Calculated properties

Co₂IrRh (I-4m2), (100) slab, thickness t = 3.6 Å / hybrid DFT (HSE06) (remark: doubtful: it includes the strain energy of another functional's geometry) / E_surf: 1.92 J/m^2
ordered Ta₁.₅Nb₀.₅CN (P-6m2), (11-20) slab, thickness t = 7.4 Å / DFT (PBEsol) / E_surf: 3.08 J/m^2
ordered Mg₀.₄Cd₀.₆S (I-4m2), (100) slab, thickness t = 4.1 Å / WC / electron affinity: 3.42 eV
HfTaGe (I4/mmm) / r2SCAN+D3(BJ)-ATM / formation energy: -0.65 eV atom⁻¹
rhombohedral Sb2Te3 (R-3m), Lu substituting for Sb, 1 in 14 / rVV10 / calculated largest energy gap near the Fermi level: 0.309 eV / calculated gap between the highest occupied and lowest unoccupied levels: 0.309 eV; vs measured: undoped Sb2Te3 (R-3m): band gap 0.3 eV (300 K)
In7GaTe2Se6 (Pm), Br substituting for Se (site 6 of 6), 1 in 12 / r2SCAN+D3(BJ) / a-axis length: 7.065 Å / cell length b: 4.125 Å / c lattice constant: 16.95 Å / average nearest-neighbor distance at the 3-coordinate dopant site: 2.783 Å / relative change in volume per atom: 1.439 %
Hf₂MoPb (P4/mmm) / rSCAN / density of electronic states g(E) within roughly 0.4 eV on either side of the Fermi level: 0.461 states/eV per atom
HgSSn (P2₁/m), (010) slab, thickness t = 9.9 Å / DFT (r2SCAN) / E_vac − E_VBM: 4.24 eV
ordered HfGe₀.₅Si₀.₅O₄ (Cmmm) / TASK / calculated largest energy gap near the Fermi level: 3.054 eV / calculated gap between the highest occupied and lowest unoccupied levels: 3.054 eV
RuTe₂Zr₆ (P31m), neutral Ru-on-Zr antisite defect (14-fold site), 27-atom supercell, referenced to the pure elements / DFT (PBEsol) / energy of formation: 1.45 eV
CdCl₆CrTl (P312), (11-20) slab, thickness t = 9.7 Å / optB88-vdW / electron affinity: 5.69 eV
AlB2-type B₂Mg, Mg-site As, substitution level 1/18 / r2SCAN+SOC / density of electronic states g(E) within roughly 0.4 eV on either side of the Fermi level: 0.208 states/eV per atom
Mo₄NbRu₂Ti (R-3m), (11-20) slab, thickness t = 6.6 Å / r2SCAN+D3(BJ)-ATM (remark: doubtful: it includes the strain energy of another functional's geometry) / E_surf: 2.86 J/m^2
Al₃Mg₃Zn (P6₃/m) / AM05 / calculated band-gap energy: 0.00 eV
AuBa₂N (R-3m), (11-20) slab, thickness t = 6.0 Å / hybrid DFT (HSE06) / calculated band-gap energy: 0.97 eV
Ca4BiTe2Br (I4/mmm), (100) surface, 9.4 Å film / GAM (remark: doubtful: it includes the strain energy of another functional's geometry) / E_surf: 0.24 J/m^2
Cu₄Ge₂HgMnTe₈ (Amm2) / DFT (PBEsol) / formation energy: -0.06 eV atom⁻¹
Ag₂In₅Sn (Cm), (010) slab, thickness t = 6.4 Å / DFT (PBEsol) / mean NN distance: 2.858 Å / film thickness measured between the outermost atomic centers: 6.487 Å / shortest interatomic distance d_min: 2.754 Å
Ge₂LaLi (Pnma), neutral vacancy on the Li sublattice, 32 atoms per supercell / hybrid DFT (HSE06) / density of electronic states g(E) within roughly 0.4 eV on either side of the Fermi level: 0.210 states/eV per atom
ordered In₀.₆Ga₀.₂Al₀.₂Sb (Imm2), (100) slab, thickness t = 9.0 Å / DFT (PBEsol) / E_vac − E_VBM: 4.59 eV
La8P3NTe4 (R-3m), neutral Te interstitial, 32-atom cell, from the pure elements / r2SCAN+SOC (remark: doubtful: it includes the strain energy of another functional's geometry) / energy of formation: -1.46 eV
Zr4S5SeTe2 (Pm), Br substituting for S (site 5 of 5), 1 in 15 / rVV10 / density of electronic states g(E) within roughly 0.4 eV on either side of the Fermi level: 0.320 states/eV per atom
Ca3Mg8La (R3m), Cu substituting for Mg (site 1 of 4), 1 in 32 / DFT (LDA) / density of electronic states g(E) within roughly 0.4 eV on either side of the Fermi level: 0.706 states/eV per atom
alpha-O₅V₂ (Pmmn), vanadium-site Mg, 25% Mg-doped / WC / total spin magnetic moment of the cell: 1 Bohr magnetons / max. atomic spin moment m_s: 0.317 Bohr magnetons
Ag₂CaSe₄Si (I222), (100) slab, thickness t = 3.5 Å / r2SCAN+D3(BJ) / E_surf: 0.34 J/m^2
NbRh (P4/mmm), Ta substituting for Rh, 1 in 16 / optB86b-vdW / density of electronic states g(E) within roughly 0.4 eV on either side of the Fermi level: 0.813 states/eV per atom
KP₃Zn₄ (R-3m), (11-20) slab, thickness t = 6.0 Å / DFT (r2SCAN) / E_vac − E_VBM: 4.44 eV
Ba₂O₆SnZr (Fm-3m), O-site P, substitution level 1/24 / DFT (PBEsol) / substitutional energy: 7.61 eV
Pt₂Rh₂Ti₃ (C2/m), (001) slab, thickness t = 18.8 Å / DFT (PBEsol) / calculated band-gap energy: 0.00 eV
BiAs3 (R-3m), (0001) surface, 11.0 Å film / DFT (LDA) (remark: doubtful: it includes the strain energy of another functional's geometry) / E_surf: 0.33 J/m^2
PbSe₂Sn (P4/nmm) / DFT (PBEsol) (remark: doubtful: the k-points may have missed a band edge, or a crossing of bands) / calculated gap between the highest occupied and lowest unoccupied levels: 0.064 eV
Ni₂Si₂TiW (P2₁/m), (010) slab, thickness t = 3.6 Å / DFT (r2SCAN) / mean NN distance: 2.345 Å / film thickness measured between the outermost atomic centers: 2.369 Å / shortest interatomic distance d_min: 2.280 Å